DFT results

AgAu2Ba3Mg6Pt3 (space group Fmm2, #42) by HSE06 → N(E) within ~0.4 eV of E_F 0.368 states/eV per atom, formation energy referenced to the I4mm phases of BaMg2PtAu and BaMg2PtAg 0.111 meV/atom
intermetallic VCrPd14 (space group P4/mmm, #123), neutral Pd monovacancy (site 5 of 5), calculated in a cell of 32 atoms by PBEsol (remark: doubtful) → N(E) within ~0.4 eV of E_F 1.193 states/eV per atom, spin polarization P close to the Fermi level 8.73 %, cell spin magnetic moment 4.024 Bohr magnetons, maximum local spin moment 2.699 Bohr magnetons
intermetallic PdCu8 (space group I4/mmm, #139), (100) face, slab thickness = 3.8 Å by HISS (remark: doubtful: the k-mesh, or the interpolation on it, may be too coarse) → work function 4.32 eV
ordered In0.75Ga0.25As0.25Sb0.75 (space group R3m, #160), Si substituting for In (next to 3 As and 1 Sb), sublattice concentration 1/12 by r2SCAN → lattice constant a 4.484 Å, c 43.61 Å, average distance from the impurity site to the 4 nearest atoms 2.545 Å, per-atom volume change ΔV/V_0 -0.962 %
intermetallic HfVGa (space group P4/nmm, #129), (100) face, slab thickness = 9.2 Å by HSE06 → theoretical electronic band gap 0.00 eV
intermetallic IrNi (space group R-3m, #166), (10-10) face, slab thickness = 3.8 Å by HSE06 → N(E) within ~0.2 eV of E_F 0.479 states/eV per atom, spin polarization P close to the Fermi level -14.30 %, maximum local spin moment 1.256 Bohr magnetons
Ca2Ir2GaAl (space group C2/c), (001) surface, 6.2 Å film by r2SCAN → specific surface energy 1.19 J m⁻²
NbCrS5 (niobium chromium sulfide) (space group P2_1/m, #11) by r2SCAN+rVV10 → ΔH_f -1.01 eV/atom
LiCu2TaSe4 (lithium copper tantalum selenide) (space group P-42m, #111), W substituting for Ta, sublattice concentration 1/4 by HSE06 (remark: doubtful: it includes the strain energy of another functional's geometry) → substitution energy 2.68 eV
α-N2SZr2 by HSE03 → theoretical minimum direct energy gap 2.387 eV
ordered BeSn0.5Ge0.5P2 (space group I-4, #82), Si substituting for Ge, sublattice concentration 1/4 by HSE06 → lattice constant a 5.270 Å, c 10.59 Å, average distance from the impurity site to the 4 nearest atoms 2.274 Å, per-atom volume change ΔV/V_0 -0.602 %
Cs2Rb2OAt2 (space group I4/mmm), (100) surface, 14.2 Å film by optB86b-vdW (remark: doubtful: it includes the strain energy of another functional's geometry) → specific surface energy 0.24 J m⁻²
Sc2ZrNiAu2Al3, (010) film, about 12 Å thick ({10-10} on the underlying hexagonal axes), with Cu for the outermost Au by r2SCAN → work function 3.66 eV
L21 AlCo2Nb, Fe substituting for Co, sublattice concentration 1/16 by PBEsol → substitution energy 0.13 eV
B1 CdS, Er substituting for Cd, sublattice concentration 1/16 by PBEsol → substitution energy -3.54 eV
In3Ga5N8 (space group Cm), neutral Ga vacancy (site 3 of 3), 32-atom cell, from the pure elements by PBEsol → formation energy E_f 7.46 eV
K3Zn2F7 (space group I4/mmm), Sr substituting for K (12-fold site), 1 in 6 by r2SCAN → substitution energy 0.17 eV
ordered Ga0.6Al0.4B2P3 (space group P1, #1), dopants far apart by PET-OMat-S (machine-learned potential) → defect–defect interaction energy (negative if attractive) -0.057 eV
BaB6 (barium boride) (space group Pm-3m, #221) by r2SCAN → theoretical electronic gap between occupied and empty levels 0.018 eV
TiAlTa2C4 (space group P2/m), neutral Ta vacancy (site 2 of 2), 32-atom cell by r2SCAN+rVV10 → N(E) within ~0.4 eV of E_F 0.214 states/eV per atom
C2PSbTi4 (space group P-6m2, #187), Sn substituting for Sb, sublattice concentration 1/4 by vdW-DF3-opt1 (remark: doubtful: it includes the strain energy of another functional's geometry) → substitution energy -0.28 eV
HgTe (space group P3221), Ge substituting for Te, 8.33% Ge by HSE06 → theoretical electronic gap between occupied and empty levels 0.884 eV
intermetallic ZrTiAg (space group P4/nmm, #129), (100) face, slab thickness = 10.4 Å by r2SCAN+D3(BJ)-ATM → N(E) within ~0.2 eV of E_F 1.135 states/eV per atom
Mg2C3 (magnesium carbide) (space group Pnnm, #58), (100) face, slab thickness = 7.9 Å by LDA → ionisation energy 4.50 eV
Sr2GeO4 (space group I4/mmm), neutral Ge interstitial, 35-atom cell, from the pure elements by PBEsol → formation energy E_f 5.71 eV
ordered Ta0.5Nb0.5NiAl2 (space group Cm, #8), W substituting for Ta, sublattice concentration 1/4 by r2SCAN → lattice constant a 8.945 Å, cell length b 3.730 Å, c 7.675 Å, average distance from the impurity site to the 12 nearest atoms 2.695 Å, per-atom volume change ΔV/V_0 -0.677 %
ZrPtSi (zirconium platinum silicide) (space group Pnma, #62), In substituting for Si, sublattice concentration 1/8 by LDA (remark: doubtful: it includes the strain energy of another functional's geometry) → substitution energy 2.31 eV
Na2HgBr4 (space group Cmmm), neutral Hg-on-Na antisite, 28-atom cell by HSE06 → theoretical maximum gap around the Fermi energy 1.729 eV, theoretical electronic gap between occupied and empty levels 0.696 eV, cell spin magnetic moment 1 Bohr magnetons, maximum local spin moment 0.471 Bohr magnetons
CHf2N3Nb2 (space group P4/mmm, #123), Ti substituting for Hf (next to 6 N), sublattice concentration 1/8 by r2SCAN (remark: doubtful) → substitution energy 0.07 eV
BaGaSnSb3 (barium gallium tin antimonide) (space group P2_1/m, #11) by HSE06 → N(E) within ~0.4 eV of E_F 0.135 states/eV per atom
Cu4Al3 (space group R3m) by PBEsol → min. optical phonon freq. at Γ (imag. as negative) 66.14 cm^-1
LaNNiSi (space group P4/nmm, #129) by SevenNet-l3i5 (machine-learned potential) (remark: without LO-TO splitting) → highest Γ-point phonon frequency 634 cm^-1